an α-In2Se3-type monolayer of AlInSeTe2 (Te-Al-Se-In-Te from the bottom), the polar form is the one with its fourfold metal below, in a form with sixfold metals and the middle anion centred (AbCaB), on the polar form's lattice; HSE06 on r2SCAN+rVV10 geometries (remark: not checked against measurements); total-energy difference E − E(polar): 709.18 meV per 5-atom cell
β-Ga$_{2}$O$_{3}$:Te (C2/m) with [Te] = 1.6×10²¹ cm⁻³ (4.17% of the Ga sites), periodic array of neutral dopants, site beside 6 O, at the undoped r2SCAN lattice, site symmetry m, no spin-orbit coupling; HSE06 on r2SCAN geometries (remark: not checked against measurements); calculated band gap E$_{g}$ of the undoped host: 4.149 eV
pristine cobalt (0001) substrate, adsorbed product of the step OH* → O* + H* (earlier: OH is adsorbed alone), coverage 1.19 per nm²; r2SCAN on r2SCAN+rVV10 geometries (remark: the product may have lower forms); surface work function in the presence of the adsorbate: 5.19 eV
GaN, S$_\text{N}$-V$_\text{N}$ complex, net spin 0 μB at charge +2 and 1 μB at charge +1; HSE06 (remark: the pair isn't bound at some charges; such values missed their lab check); PL band width W(0 K) for hole capture by the +1 state: 0.39 eV
reaction Ni(tmeda)(CH3)Cl* + H* → Ni(tmeda)Cl* + CH4* on Al-terminated Ni2Al3(10-11), tmeda: tetramethylethylenediamine; RPBE//rev-vdW-DF2 (remark: a bond is so stretched that an adsorbate may be little more than its pieces; the barrier may be far too high, as the path may not begin at the reactant's lowest pose; only an estimate, as no saddle converged; further bonds break past the saddle); transition-state energy relative to the separately adsorbed reactants: 2.35 eV
clean Si(111)-2 × 2 bearing adatoms, band of the Si-Ge stretch of GeH3 bonded to Si (mixed with the motion of the slab's own bonds; 2 modes per cell) at the reacting site after the step Ge2H6(g) → GeH3* + GeH3* (at an adatom and the nearest rest atom (bare Si and bare Si)), 1.5 nm² cell; rev-vdW-DF2 (remark: not checked against measurements; the product may have lower forms; less sure, as it couples to atoms that were held); infrared intensity I$_{⊥}$ (per cell, field perpendicular to the surface plane): 4.3 km/mol
clean monoclinic HfO$_{2}$(001) surface, C atom (bonded to H, O and 2 C) of intact adsorbed iPrOH, coverage 0.95 per nm²; PBEsol ΔSCF on r2SCAN+rVV10 geometries (remark: not checked against measurements; the surface is metastable, as it has a lower form; at best metastable, as a reacted form is lower; a bond of the surface opens); shift in C 1s binding energy relative to the C with H, O and 2 C neighbours in gaseous iPrOH: 0.35 eV
Fe at the Σ5 (210)[001] symmetric tilt grain boundary in bcc Mo, substituting for Mo 0.3 Å from the boundary plane, one solute atom per 0.89 nm²; r2SCAN (remark: this method missed its lab check); solute segregation energy, referenced to a substitutional site in bulk Mo (negative values favour segregation): -0.61 eV
β-Si$_{3}$N$_{4}$(0001) functionalized with NH$_{2}$ at 6.0/nm² and NH at 6.0/nm², band of the C-H stretch of CH3 bonded to N (one mode per cell) at the reacting site before the step N-Hf(NH2)(NEtMe)2* + NH3 → N-Hf(NH2)2(NEtMe)* + HNEtMe (earlier: Hf(NEtMe)4 binds at N-H and loses NEtMe as HNEtMe, then NH3 replaces the grafted group's NEtMe with NH2, releasing HNEtMe), 1.5 nm² cell; PBEsol (remark: such values missed their lab check in r2SCAN+rVV10); harmonic frequency: 3006 cm⁻¹
hydroxylated β-Ga2O3(010), with 5.8 terminal OH and 5.8 bridging OH per nm², surface O atom (bonded to 2 Ga, and to Ga of the adsorbate; 1.8 Å below the adsorbate-free surface's top heavy atom) beside the adsorbed product of the step O-GaMe2* + H2O → O-GaMe(OH)* + CH4 (earlier: GaMe3 binds at O-H and loses Me as CH4), coverage 0.73 per nm²; HSE06 ΔSCF on r2SCAN+rVV10 geometries (remark: its lab check passed, but had no case like this; the product may have lower forms); O 1s binding energy (referenced to the vacuum level of the adsorbate-free surface, calibrated to one measured line): 536.08 eV; oxygen 1s core-electron binding energy shift (ΔCEBE) from the same level in the substrate: 0.33 eV
abstraction Ga(C$_{2}$H$_{5}$)$_{3}$(g) + CF$_{3}$(g) → Ga(C$_{2}$H$_{4}$)(C$_{2}$H$_{5}$)$_{2}$(g) + CHF$_{3}$(g); PW6B95-D3(BJ)//ωB97X-D3(BJ) (remark: the same calculation in ωB97M-V missed its lab check on activation energies); ΔH‡(298 K) relative to separated reactants on the doublet surface: 15.2 kJ mol⁻¹
wet-etch step in which H$_{3}$PO$_{4}$ in water breaks the Sn-O bond of the SnO$_{2}$ cluster model Sn(OH)$_{3}$-OSn(OH)$_{3}$, 1 further explicit water, etchant at 1 mol/L, a path on which the metal first binds the new group; r2SCAN-D4/SMD//B3LYP-D4 (remark: this method missed its lab check; rough, as its top isn't a saddle; the metal has fewer neighbors than in many solids, so may react far more easily than its film; the metal may hold too few waters; ωB97M-V's barriers on metals are below measured ones; forms with a further bridge, which can be much lower, were left out); largest free energy barrier at 25 °C measured from the reactants or any preceding on- or off-pathway minimum: 48.7 kJ mol⁻¹; log10 of the Eyring rate constant per bond (s⁻¹) at 25 °C and 1 M etchant: 4.3